Calculated properties

ωB97X-D3(BJ) run on gas-phase oxidative addition Ru(cod)(CO)2 + CH3CH2I → Ru(C2H5)(cod)I(CO)2, cod: 1,5-cyclooctadiene finished: reaction entropy at 298 K and 1 bar = -196.9 J/(mol K), zero-point contribution to the reaction enthalpy = 9.0 kJ/mol
HSE06 run on diamond (C), substitutional S dopant next to interstitial C, charge +1, spin 1/2, about C1 symmetry, nucleus: C with 3 C at 1.33 to 1.47 Å and 1 S at 1.73 Å, part of the defect, 1.33 Å from the atom with the most spin finished: isotropic ¹³C hyperfine coupling a = -27.3 MHz, axial ¹³C hyperfine coupling b (A∥ = a + 2b) = -2.66 MHz, net spin on the atom (in its Voronoi cell) = 0.002 electrons, net s spin on the atom (in its PAW sphere) = -0.004 electrons, net p spin on the atom (in its PAW sphere) = -0.012 electrons
HSE06 ΔSCF run on SiO2 layer on the 4H-SiC(11-20) surface, O atom (bonded to 2 Si at 1.62 to 1.63 Å with an angle of 139°; 3.2 Å from the defect's centre; 3.5 Å into the amorphous SiO2 from the other interface) at interstitial C (charge -1; spin moment 1 μB; 4.5 Å into the amorphous SiO2 from the interface) in a stack (remark: atoms' shifts narrowly missed their lab check; one small model of the interface; the mean of any spin-split line) finished: core-level O 1s binding-energy shift (relative to the mean line inside the amorphous SiO2 without the defect) = -0.23 eV
transition-state theory on r2SCAN+rVV10 run on amorphous InGaZnO4, reaction Ga-O + NH3 → Ga-NH2 + H-O of one molecule with one Ga-O bond, at one 1.85 Å bond picked for a low product, with the attacked Ga bonded to 5 O, and the leaving O to 1 Ga and 2 In at angles of 97° and 150° to the bond (remark: not checked against measurements; a learned potential made the glass; other bonds change too; may be several orders of magnitude too high; the search is unsure in glasses with a metal; the attacked bond doesn't fully break; includes a lasting rearrangement of the glass; no tunnelling or back reaction) finished: log10 of the rate per bond in s⁻¹ (in equilibrium with the gas at 1 bar, 25 °C) = -15.8
binary-encounter-Bethe (BEB) theory on G0W0 levels//ωB97X-D3(BJ) run on gaseous FeCpEt(CO)2, name: dicarbonyl(cyclopentadienyl)(ethyl)iron (remark: not checked against measurements) finished: peak total electron-impact ionization cross section = 27.9 Å², electron energy at the peak of the ionization cross section = 84 eV
r2SCAN run on ordered Hf0.5Zr0.5O2 (Pc, no. 7), O-site C next to Hf-site Sc, polar orthorhombic phase, Hf and Zr in alternate (001) planes, charge -1, on the O site with 2 Hf at 2.04 to 2.13 Å and 1 Zr at 2.17 Å, atom: C with 1 O at 1.53 Å, 2 Zr at 2.17 to 2.55 Å, 1 Hf at 2.19 Å and 1 Sc at 2.20 Å, part of the defect finished: Bader charge of C (ground state) = -0.97 e
r2SCAN run on amorphous indium zinc oxide with an atomic In:Zn ratio of 5:1, O atom (bonded to 4 In; 3.12 Å from the defect) at an O vacancy (charge 0; the missing O was bonded to 3 In and 1 Zn; nearest metals In at 2.0 Å, In at 2.2 Å, In at 2.5 Å, Zn at 3.3 Å and In at 3.5 Å) (remark: not checked against measurements; a learned potential made the glass; it may ionize in a larger cell; with the core hole its sign may differ) finished: initial-state O 1s binding-energy shift (relative to its element's mean in the defect-free film) = 0.41 eV, initial-state O 1s binding-energy shift (relative to the same atom without the defect) = -0.06 eV
binary-encounter-Bethe (BEB) theory on G0W0 levels//ωB97X-D3(BJ) run on gaseous SnMe3(NSi2H6), name: (disilylamido)trimethyltin (remark: not checked against measurements) finished: total electron-impact ionization cross section at 70 eV = 24.7 Å², total electron-impact ionization cross section at 100 eV = 23.4 Å², total electron-impact ionization cross section at 200 eV = 17.8 Å², total electron-impact ionization cross section at 500 eV = 10.1 Å², total electron-impact ionization cross section at 1000 eV = 6.00 Å²
HSE06 run on c-Si, substitutional Au dopant next to a substitutional S dopant, charge 0, spin 1/2, about Cs symmetry, nucleus: Si with 4 Si at 2.32 to 2.36 Å, 3.83 Å from the atom with the most spin, mean of 2 alike finished: net spin on the atom (in its Voronoi cell) = 0.018 electrons, net s spin on the atom (in its PAW sphere) = 0.002 electrons, net p spin on the atom (in its PAW sphere) = 0.007 electrons
r2SCAN+rVV10//rev-vdW-DF2 run on reaction Co(acac)3* → Co(acac)2* + acac* on Si-terminated CoSi2(111) precovered with 4.0 Si per nm², 1.49 nm² cell, acac: acetylacetonate (remark: the same calculation in rev-vdW-DF2 missed its lab check on clean surfaces' barriers; the surface itself rearranges; DFT didn't follow the whole path) finished: reverse activation barrier from the separately adsorbed products = 1.73 eV
PBEsol run on α-cristobalite SiO2(101) with a single-silanol density of 4.9 nm⁻², band of the bend of OH bonded to Si (mixed with the Si-O stretch of OH bonded to Si; motion of the slab's own bonds; 2 modes per cell) at the reacting site before the step O-HfBr3* + H → O-HfBr2* + HBr (earlier: HfBr4 binds at O-H and loses Br as HBr), A_cell = 1.6 nm² (remark: not checked against measurements; less sure, as it couples to atoms that were held; rough, from few k-points) finished: infrared intensity (per cell, summed over both in-plane directions) = 630 km/mol
HSE06 run on Ga vacancy near the interface between HfO2 and GaN(0001), 4.2 Å into the GaN from interface 2, the N face, (000-1), of GaN against HfO2, at a site bonded to 4 N, Fermi level at the VBM of GaN, against α-Ga (remark: one site in one model; the defect moves or rebonds away from this site; includes a wider rearrangement of the stack; not converged with the cell's size; a hybrid's energy for a metal is a doubtful reference; not checked against measurements) finished: formation energy (charge +4) = 3.16 eV
r2SCAN+rVV10 run on a single Ta adatom at a B step (with a triangular microfacet) of Pd(111) (remark: this method missed its lab check on barriers; the adatom is metastable, as it's lower once it enters or rearranges the surface; the slab's magnetism may be an artefact) finished: hopping barrier along the step's foot = 0.379 eV
rev-vdW-DF2 run on reaction MoH2Cp2* → MoHCp2* + H* on Si-terminated tetragonal MoSi2(112) precovered with 3.6 N(CH3)2 per nm², lateral cell area: 1.65 nm² (remark: this method missed its lab check on clean surfaces' barriers; any barrier to entering the layer is left out) finished: energy of the transition state relative to the gas-phase reactant = 0.25 eV
r2SCAN+rVV10//rev-vdW-DF2 run on reaction HCOOH* → HCO* + OH* on Ru(10-15) precovered with 1.8 (EtCp) per nm², lateral cell area: 1.69 nm² (remark: the same calculation in rev-vdW-DF2 missed its lab check on clean surfaces' barriers; any barrier to entering the layer is left out) finished: energy of the transition state relative to the gas-phase reactant = -0.98 eV
optB88-vdW//rev-vdW-DF2 run on adsorbed AlCl2F on IrAl(110) (mixed Al/Ir termination, F precoverage 11.7 nm⁻²), lateral cell area: 1.02 nm² (remark: the same calculation in rev-vdW-DF2 missed its lab check on clean surfaces; the surface itself rearranges; an adsorbed state may be short-lived; the layer has a lower arrangement that the search missed; may include a further rebuilding of the surface) finished: adsorption energy (negative if bound) = -1.73 eV
HSE06 on r2SCAN geometries run on interstitial Zn in amorphous WO3, q = +2, mean over supercells (remark: not checked against measurements; a learned potential made the glass; may be too low, as a lower state was found; a lower path may be missing) finished: barrier to migrate 10 Å from its lowest site = 1.65 eV
r2SCAN ΔSCF run on amorphous Ga-Zn oxide (Ga:Zn = 1:2), O atom (neighbours Ga at 1.85 Å (which has 4 O), Ga at 1.88 Å (4 O), Zn at 1.97 Å (4 O); 2.4 Å from the defect) at interstitial H (charge -1; as H on metal; nearest metals Zn at 1.6 Å, Zn at 2.0 Å, Zn at 2.4 Å, Ga at 2.5 Å and Ga at 2.9 Å) (remark: not checked against measurements; a learned potential made the glass; usually not the lowest form at this charge; includes a lasting rearrangement of the glass; without the cell's charged background, about 0.2 eV higher per unit of positive charge) finished: core-level O 1s binding-energy shift (relative to its element's mean in the defect-free film) = -0.16 eV
PBEsol on HSE06 geometries run on cubic BN, B-site Mn, charge -1, spin 5/2, about Td symmetry, nucleus: B with 4 N at 1.56 to 1.57 Å, 3.61 Å from the atom with the most spin, mean of 6 alike finished: isotropic ¹¹B hyperfine coupling a = -0.04 MHz, axial ¹¹B hyperfine coupling b (A∥ = a + 2b) = 0.51 MHz, quadrupole coupling eQVzz/h of ¹¹B = -0.17 MHz, net spin on the atom (in its Voronoi cell) = 0.001 electrons
r2SCAN-D4/SMD//B3LYP-D4 run on aqueous oxidation of the Si-H bond of Si-H on the dimer of a nine-atom cage cut from Si(100) and capped with H (a cluster model of silicon) by ClO⁻, stepwise oxidative pathway, 1 M etchant, 3 added explicit waters (remark: this method missed its lab check; the change with temperature is unreliable; only the oxidant's O transfer was searched, and its Cl transfer may be much faster) finished: log10 of the Eyring rate per bond in s⁻¹ (80 °C, 1 mol/L of etchant) = 4.6
r2SCAN run on β-Ga2O3:Y (C2/m) with [Y] = 3.2×10²¹ cm⁻³ (8.33% of the Ga sites), ordered neutral dopants, site coordinated by 6 O, undoped-host r2SCAN lattice (remark: not checked against measurements) finished: mean linear lattice strain if the cell were freed = 1.241 %, lattice strain along a if the cell were freed = 1.148 %, lattice strain along b if the cell were freed = 1.897 %, lattice strain normal to a and b if the cell were freed = 0.678 %, linear lattice strain per dopant density = 3.91 Å³, theoretical change in the band gap from the dopants' lattice strain alone = -0.297 eV
ωB97M-V/SMD//B3LYP-D4 run on aqueous-phase reaction of HF2⁻/NH4⁺ with the low-k OSG model cluster Si(CH3)2(OH)–OSi(OH)3 that breaks the Si–O bond, associative route in 1 M pre-associated etchant with 3 extra explicit solvent waters (remark: this method missed its lab check) finished: Gibbs energy of the reactant complex relative to the separated reactants (25 °C) = 7.0 kJ/mol, Gibbs energy of the first transition state relative to the separated reactants (Si-F forms, 25 °C) = 67.7 kJ/mol, Gibbs energy of the intermediate relative to the separated reactants (adduct, 25 °C) = 58.0 kJ/mol, Gibbs energy of the second transition state relative to the separated reactants (Si-O breaks and H transfer, 25 °C) = 68.5 kJ/mol, Gibbs energy of the product complex relative to the separated reactants (25 °C) = 15.4 kJ/mol
RPBE on rescaled r2SCAN geometries run on Cu (Fm-3m, no. 225), pair of substitutional vanadium (replacing copper) and interstitial oxygen atoms, 108-site supercell, pair separation 1.80 Å, 4 common host neighbors, O coordinated by 5 Cu (remark: not checked against measurements) finished: binding energy (positive if they attract) = 1.065 eV
RPBE run on near-interface Si dangling bond backed by three C, Al2O3 on 4H-SiC(0001), 0.8 Å into the 4H-SiC from interface 1, the Si face, (0001), of 4H-SiC against Al2O3, total charge 0, reaction: Si• + HCl → Si-Cl + H (remark: one path at one site in one model; the start was held apart, and is no minimum; a doubtful saddle; no saddle lies above both ends; not checked against measurements) finished: forward barrier = 0.00 eV